DFT results

Crystal  Space group  Method  Hill-averaged shear modulus GH [GPa]  Young's modulus E in the Hill approximation [GPa]  Elastic stiffness constant C11 [GPa]  Elastic stiffness constant C12 [GPa]  Elastic stiffness constant C13 [GPa]  Elastic stiffness constant C33 [GPa]
FeCoNiAl  P4mm  EAM (force field)  54.44  143.4  162.4  120.9  110.5  165.1